Relaxed structures from a DFT study of these cases:
- MoO2Cl2 adsorbed on W(110), with half a layer of O in threefold hollows (2×1)
- the reaction MoO2Cl2 → MoO2Cl* + Cl* on W(110), with half a layer of O in threefold hollows (2×1)
- the reaction MoO2Cl2 → MoOCl2* + O* on W(110), with half a layer of O in threefold hollows (2×1)

They can include metastable forms and reference structures, such as a clean host or a free molecule. Learned potentials proposed many of the starting structures, and made any amorphous part.

A slab (Cl2MoO10W64), relaxed in r2SCAN+rVV10 with the first 32 atoms held:
77
Lattice="10.9511 0 0 -3.6504 10.3248 0 0 0 27.5" pbc="T T F"
W 0.913 1.291 6
W 3.65 1.291 6
W 6.388 1.291 6
W 9.126 1.291 6
W 0 3.872 6
W 2.738 3.872 6
W 5.476 3.872 6
W 8.213 3.872 6
W -0.913 6.453 6
W 1.825 6.453 6
W 4.563 6.453 6
W 7.301 6.453 6
W -1.825 9.034 6
W 0.913 9.034 6
W 3.65 9.034 6
W 6.388 9.034 6
W 0 0 8.235
W 2.738 0 8.235
W 5.476 0 8.235
W 8.213 0 8.235
W -0.913 2.581 8.235
W 1.825 2.581 8.235
W 4.563 2.581 8.235
W 7.301 2.581 8.235
W -1.825 5.162 8.235
W 0.913 5.162 8.235
W 3.65 5.162 8.235
W 6.388 5.162 8.235
W -2.738 7.744 8.235
W 0 7.744 8.235
W 2.738 7.744 8.235
W 5.476 7.744 8.235
W 7.277 6.467 10.449
W 0.91 1.287 10.498
W 3.634 1.292 10.49
W 6.392 1.307 10.508
W 9.121 1.299 10.454
W -0.008 3.876 10.478
W 2.726 3.884 10.483
W 5.474 3.898 10.486
W 8.206 3.886 10.451
W -0.92 6.459 10.486
W 1.814 6.466 10.454
W 4.547 6.472 10.502
W -1.842 9.03 10.473
W 0.9 9.056 10.484
W 3.633 9.057 10.512
W 6.368 9.053 10.456
W 9.989 2.661 12.647
W 8.099 7.829 12.626
W 10.877 0.111 12.668
W 7.339 2.553 12.695
W 4.552 2.669 12.664
W 6.393 5.146 12.686
W 0.882 5.159 12.672
W 9.013 5.239 12.653
W 3.509 5.259 12.723
W -0.01 7.685 12.693
W 5.478 7.712 12.712
W 2.642 7.799 12.669
W -0.914 10.256 12.734
W 4.584 10.306 12.718
W 5.377 0.076 12.809
W 1.875 2.551 12.808
O 0.435 3.539 13.842
O 6.012 3.529 13.842
O -0.52 6.061 13.84
O -1.437 8.554 13.845
O 6.904 0.912 13.909
O 5.022 6.097 13.867
O 4.047 8.645 13.854
O 1.375 0.825 14.009
O 3.295 3.612 14.04
O 4.038 0.092 14.405
Mo 3.192 1.735 14.936
Cl 4.978 2.264 16.259
Cl 1.71 2.411 16.542

A slab (Cl2MoO10W64), relaxed in r2SCAN+rVV10 with the first 32 atoms held:
77
Lattice="10.9511 0 0 -3.6504 10.3248 0 0 0 27.5" pbc="T T F"
W 0.913 1.291 6
W 3.65 1.291 6
W 6.388 1.291 6
W 9.126 1.291 6
W 0 3.872 6
W 2.738 3.872 6
W 5.476 3.872 6
W 8.213 3.872 6
W -0.913 6.453 6
W 1.825 6.453 6
W 4.563 6.453 6
W 7.301 6.453 6
W -1.825 9.034 6
W 0.913 9.034 6
W 3.65 9.034 6
W 6.388 9.034 6
W 0 0 8.235
W 2.738 0 8.235
W 5.476 0 8.235
W 8.213 0 8.235
W -0.913 2.581 8.235
W 1.825 2.581 8.235
W 4.563 2.581 8.235
W 7.301 2.581 8.235
W -1.825 5.162 8.235
W 0.913 5.162 8.235
W 3.65 5.162 8.235
W 6.388 5.162 8.235
W -2.738 7.744 8.235
W 0 7.744 8.235
W 2.738 7.744 8.235
W 5.476 7.744 8.235
W 3.634 1.302 10.446
W 2.728 3.886 10.439
W 1.806 6.46 10.443
W 0.918 1.311 10.476
W 6.381 1.296 10.495
W 9.115 1.303 10.473
W -0.021 3.886 10.506
W 5.466 3.87 10.482
W 8.191 3.882 10.47
W -0.932 6.47 10.52
W 4.56 6.451 10.479
W 7.305 6.463 10.506
W 0.896 9.049 10.453
W 3.631 9.039 10.479
W 6.376 9.032 10.471
W -1.839 9.052 10.524
W 4.47 2.672 12.635
W 3.556 5.252 12.632
W 2.635 7.847 12.634
W 8.208 0.009 12.72
W 10.874 0.04 12.665
W 5.391 0.095 12.66
W 1.839 2.541 12.678
W 7.293 2.567 12.716
W 9.933 2.709 12.684
W 0.953 5.139 12.69
W 6.392 5.156 12.743
W 9.075 5.177 12.727
W 0.011 7.715 12.7
W 5.4 7.704 12.669
W -0.899 10.285 12.701
W 8.031 7.878 12.914
O 1.412 0.945 13.847
O 0.454 3.487 13.847
O 4.929 6.051 13.842
O 6.787 0.935 13.864
O 5.882 3.454 13.862
O -0.38 6.068 13.861
O -1.258 8.664 13.92
O 4.058 8.654 13.87
O 9.615 0.475 14.282
Cl 7.875 5.89 14.72
Mo 6.681 9.148 15.098
O -2.908 9.53 15.96
Cl 5.49 7.713 16.401

A slab (Cl2MoO10W64), relaxed in r2SCAN+rVV10 with the first 32 atoms held:
77
Lattice="10.9511 0 0 -3.6504 10.3248 0 0 0 27.5" pbc="T T F"
W 0.913 1.291 6
W 3.65 1.291 6
W 6.388 1.291 6
W 9.126 1.291 6
W 0 3.872 6
W 2.738 3.872 6
W 5.476 3.872 6
W 8.213 3.872 6
W -0.913 6.453 6
W 1.825 6.453 6
W 4.563 6.453 6
W 7.301 6.453 6
W -1.825 9.034 6
W 0.913 9.034 6
W 3.65 9.034 6
W 6.388 9.034 6
W 0 0 8.235
W 2.738 0 8.235
W 5.476 0 8.235
W 8.213 0 8.235
W -0.913 2.581 8.235
W 1.825 2.581 8.235
W 4.563 2.581 8.235
W 7.301 2.581 8.235
W -1.825 5.162 8.235
W 0.913 5.162 8.235
W 3.65 5.162 8.235
W 6.388 5.162 8.235
W -2.738 7.744 8.235
W 0 7.744 8.235
W 2.738 7.744 8.235
W 5.476 7.744 8.235
W 2.714 3.87 10.449
W 0.901 1.298 10.501
W 3.638 1.302 10.468
W 6.378 1.301 10.508
W 9.106 1.303 10.458
W -0.013 3.878 10.488
W 5.467 3.882 10.5
W 8.198 3.884 10.458
W -0.923 6.462 10.493
W 1.812 6.467 10.481
W 4.558 6.477 10.498
W 7.283 6.465 10.455
W -1.839 9.047 10.499
W 0.895 9.045 10.462
W 3.638 9.052 10.501
W 6.37 9.056 10.462
W 3.57 5.174 12.639
W 5.381 0.049 12.674
W 10.841 0.096 12.673
W 1.83 2.56 12.71
W 7.327 2.553 12.717
W 4.474 2.694 12.687
W 9.945 2.678 12.652
W 0.899 5.149 12.726
W 6.413 5.135 12.709
W 9.037 5.266 12.655
W 5.471 7.713 12.7
W -0.042 7.755 12.697
W 2.578 7.842 12.711
W 8.096 7.825 12.67
W -0.9 10.318 12.721
W 4.568 10.279 12.72
O 6.795 0.907 13.847
O 1.321 0.913 13.851
O 0.449 3.476 13.872
O 5.939 3.485 13.872
O -0.492 6.109 13.857
O 5.035 6.063 13.93
O -1.447 8.677 13.855
O 4.108 8.654 13.882
O 2.426 6.145 14.026
Mo 3.776 5.466 15.493
O 3.594 3.87 15.905
Cl 5.585 6.132 16.734
Cl 2.324 6.581 16.855

A slab (Cl2MoO10W64), relaxed in r2SCAN+rVV10 with the first 32 atoms held:
77
Lattice="10.9511 0 0 -3.6504 10.3248 0 0 0 27.5" pbc="T T F"
W 0.913 1.291 6
W 3.65 1.291 6
W 6.388 1.291 6
W 9.126 1.291 6
W 0 3.872 6
W 2.738 3.872 6
W 5.476 3.872 6
W 8.213 3.872 6
W -0.913 6.453 6
W 1.825 6.453 6
W 4.563 6.453 6
W 7.301 6.453 6
W -1.825 9.034 6
W 0.913 9.034 6
W 3.65 9.034 6
W 6.388 9.034 6
W 0 0 8.235
W 2.738 0 8.235
W 5.476 0 8.235
W 8.213 0 8.235
W -0.913 2.581 8.235
W 1.825 2.581 8.235
W 4.563 2.581 8.235
W 7.301 2.581 8.235
W -1.825 5.162 8.235
W 0.913 5.162 8.235
W 3.65 5.162 8.235
W 6.388 5.162 8.235
W -2.738 7.744 8.235
W 0 7.744 8.235
W 2.738 7.744 8.235
W 5.476 7.744 8.235
W 3.632 1.319 10.449
W 2.71 3.879 10.447
W 1.808 6.464 10.449
W 0.901 9.056 10.441
W 0.887 1.304 10.516
W 6.383 1.304 10.496
W 9.11 1.294 10.466
W -0.023 3.886 10.516
W 5.464 3.879 10.486
W 8.21 3.888 10.486
W -0.918 6.468 10.509
W 4.545 6.457 10.474
W 7.293 6.451 10.472
W 3.644 9.04 10.493
W 6.379 9.045 10.489
W -1.824 9.066 10.481
W 5.365 0.082 12.647
W 3.534 5.255 12.629
W 2.663 7.843 12.645
W 8.188 0 12.71
W 10.812 0.078 12.743
W 1.826 2.547 12.716
W 7.298 2.557 12.708
W 9.945 2.616 12.677
W 4.441 2.672 12.654
W 0.92 5.133 12.706
W 6.336 5.125 12.675
W 0.031 7.724 12.682
W 5.459 7.737 12.726
W 8.157 7.775 12.673
W -0.91 10.308 12.67
W 8.97 5.266 12.862
O 6.768 0.916 13.848
O 5.872 3.472 13.835
O 4.979 6.037 13.848
O -1.277 8.72 13.831
O 1.354 0.911 13.871
O 0.4 3.47 13.856
O -0.327 6.133 13.899
O 4.053 8.689 13.862
O 6.907 8.491 14.116
Mo 7.88 6.839 15.208
Cl 8.5 4.544 15.333
O -1.836 7.512 16.064
Cl 6.038 6.726 16.57

A slab (Cl2MoO10W64), relaxed in r2SCAN+rVV10 with the first 32 atoms held:
77
Lattice="10.9511 0 0 -3.6504 10.3248 0 0 0 27.5" pbc="T T F"
W 0.913 1.291 6
W 3.65 1.291 6
W 6.388 1.291 6
W 9.126 1.291 6
W 0 3.872 6
W 2.738 3.872 6
W 5.476 3.872 6
W 8.213 3.872 6
W -0.913 6.453 6
W 1.825 6.453 6
W 4.563 6.453 6
W 7.301 6.453 6
W -1.825 9.034 6
W 0.913 9.034 6
W 3.65 9.034 6
W 6.388 9.034 6
W 0 0 8.235
W 2.738 0 8.235
W 5.476 0 8.235
W 8.213 0 8.235
W -0.913 2.581 8.235
W 1.825 2.581 8.235
W 4.563 2.581 8.235
W 7.301 2.581 8.235
W -1.825 5.162 8.235
W 0.913 5.162 8.235
W 3.65 5.162 8.235
W 6.388 5.162 8.235
W -2.738 7.744 8.235
W 0 7.744 8.235
W 2.738 7.744 8.235
W 5.476 7.744 8.235
W 0.899 1.303 10.502
W 3.64 1.312 10.467
W 6.383 1.298 10.504
W 9.107 1.301 10.455
W -0.023 3.885 10.497
W 2.713 3.874 10.457
W 5.458 3.861 10.452
W 8.203 3.881 10.455
W -0.929 6.468 10.514
W 1.811 6.464 10.485
W 4.543 6.473 10.499
W 7.308 6.475 10.456
W 3.64 9.046 10.504
W 6.378 9.043 10.471
W -1.832 9.054 10.502
W 0.9 9.056 10.457
W 6.355 5.115 12.536
W 5.391 0.056 12.669
W 10.851 0.086 12.663
W 1.859 2.559 12.722
W 7.314 2.557 12.704
W 4.469 2.703 12.664
W 9.938 2.67 12.651
W 0.906 5.158 12.74
W 3.582 5.167 12.666
W 5.472 7.732 12.703
W -0.052 7.763 12.674
W 2.575 7.824 12.712
W -0.898 10.313 12.711
W 4.569 10.287 12.716
W 9.007 5.195 12.781
W 8.076 7.793 12.769
O 1.313 0.905 13.846
O 6.8 0.907 13.852
O 0.464 3.46 13.865
O 5.091 6.002 13.925
O 2.347 6.122 13.903
O -0.424 6.178 13.87
O -1.368 8.723 13.874
O 4.115 8.655 13.872
O 6.041 3.547 14.004
Cl 8.671 4.476 15.319
Mo 6.372 5.169 15.338
Cl 7.248 7.464 15.26
O 5.547 4.809 16.733

A slab (Cl2MoO10W64), relaxed in r2SCAN+rVV10 with the first 32 atoms held:
77
Lattice="10.9511 0 0 -3.6504 10.3248 0 0 0 27.5" pbc="T T F"
W 0.913 1.291 6
W 3.65 1.291 6
W 6.388 1.291 6
W 9.126 1.291 6
W 0 3.872 6
W 2.738 3.872 6
W 5.476 3.872 6
W 8.213 3.872 6
W -0.913 6.453 6
W 1.825 6.453 6
W 4.563 6.453 6
W 7.301 6.453 6
W -1.825 9.034 6
W 0.913 9.034 6
W 3.65 9.034 6
W 6.388 9.034 6
W 0 0 8.235
W 2.738 0 8.235
W 5.476 0 8.235
W 8.213 0 8.235
W -0.913 2.581 8.235
W 1.825 2.581 8.235
W 4.563 2.581 8.235
W 7.301 2.581 8.235
W -1.825 5.162 8.235
W 0.913 5.162 8.235
W 3.65 5.162 8.235
W 6.388 5.162 8.235
W -2.738 7.744 8.235
W 0 7.744 8.235
W 2.738 7.744 8.235
W 5.476 7.744 8.235
W 3.633 1.301 10.449
W 0.896 9.044 10.449
W 0.897 1.309 10.508
W 6.369 1.295 10.482
W 9.107 1.308 10.471
W -0.013 3.884 10.524
W 2.724 3.887 10.456
W 5.463 3.868 10.472
W 8.205 3.887 10.502
W 4.549 6.449 10.47
W -0.923 6.462 10.519
W 1.81 6.466 10.452
W 7.283 6.457 10.463
W 3.639 9.044 10.486
W -1.829 9.055 10.491
W 6.384 9.055 10.469
W 4.472 2.693 12.635
W 3.568 5.308 12.649
W 8.153 0.024 12.689
W 5.36 0.106 12.654
W 10.796 0.078 12.73
W 1.858 2.533 12.699
W 7.281 2.594 12.741
W 9.982 2.574 12.721
W 0.952 5.129 12.706
W 6.36 5.166 12.707
W 0.023 7.713 12.704
W 2.659 7.843 12.655
W 5.431 7.789 12.677
W 8.154 7.756 12.678
W -0.914 10.272 12.69
W 9.008 5.29 12.784
O 4.057 8.722 13.843
O 1.374 0.9 13.863
O 6.77 0.903 13.871
O 0.526 3.48 13.853
O 5.842 3.501 13.864
O -0.397 6.07 13.888
O -1.339 8.642 13.863
O 5.063 6.088 14.011
O 6.903 8.618 14.059
Cl 8.766 3.346 14.682
Mo 6.854 6.74 14.966
O 8.036 6 15.881
Cl 5.461 7.658 16.571

A slab (Cl2MoO10W64, net moment 0.7 μB), relaxed in r2SCAN+rVV10 with the first 32 atoms held:
77
Lattice="10.9511 0 0 -3.6504 10.3248 0 0 0 27.5" pbc="T T F"
W 0.913 1.291 6
W 3.65 1.291 6
W 6.388 1.291 6
W 9.126 1.291 6
W 0 3.872 6
W 2.738 3.872 6
W 5.475 3.872 6
W 8.213 3.872 6
W -0.913 6.453 6
W 1.825 6.453 6
W 4.563 6.453 6
W 7.301 6.453 6
W -1.825 9.034 6
W 0.913 9.034 6
W 3.65 9.034 6
W 6.388 9.034 6
W 0 0 8.235
W 2.738 0 8.235
W 5.476 0 8.235
W 8.213 0 8.235
W -0.913 2.581 8.235
W 1.825 2.581 8.235
W 4.563 2.581 8.235
W 7.301 2.581 8.235
W -1.825 5.162 8.235
W 0.913 5.162 8.235
W 3.65 5.162 8.235
W 6.388 5.162 8.235
W -2.738 7.744 8.235
W 0 7.744 8.235
W 2.738 7.744 8.235
W 5.475 7.744 8.235
W 2.723 3.896 10.444
W 0.912 1.297 10.522
W 3.634 1.305 10.455
W 6.381 1.292 10.472
W 9.122 1.289 10.462
W -0.004 3.891 10.525
W 5.471 3.877 10.487
W 8.21 3.876 10.48
W -0.93 6.469 10.499
W 1.797 6.471 10.466
W 4.551 6.464 10.495
W 7.283 6.457 10.455
W -1.849 9.048 10.513
W 0.882 9.043 10.455
W 3.637 9.038 10.491
W 6.377 9.034 10.459
W 5.362 0.1 12.629
W 4.537 2.712 12.621
W 10.035 2.542 12.731
W 1.91 2.614 12.686
W 7.348 2.562 12.736
W 0.913 5.136 12.727
W 6.346 5.183 12.675
W 8.973 5.226 12.704
W 3.536 5.254 12.664
W -0.005 7.707 12.723
W 5.472 7.709 12.706
W 2.615 7.828 12.669
W 8.126 7.774 12.669
W 4.558 10.278 12.697
W 2.785 0.017 12.75
W 10.779 0.023 12.787
O 6.83 0.874 13.838
O 5.938 3.538 13.843
O 4.042 8.631 13.843
O -1.433 8.661 13.849
O 8.74 3.573 13.881
O -0.462 6.078 13.873
O 4.946 6.084 13.856
O 0.539 3.461 14.009
O 2.103 1.263 14.162
O 7.302 10.247 14.76
Mo 0.233 1.68 15.145
Cl 9.27 1.915 16.336
Cl 1.619 2.681 16.685
